Calculations on a Cl atom (bonded to Sn of the surface) of reacted SiMe3Cl (split into C3H9Si (on O) and Cl (on Sn)) on clean rutile-SnO₂(110) slab (θ = 0.78 nm⁻²) with r2SCAN+rVV10 (remark: other products may be lower) yield a length of the Cl-Sn bond to the substrate of 2.37 Å and a vertical distance above the highest heavy atom of the adsorbate-free surface of 1.0 Å.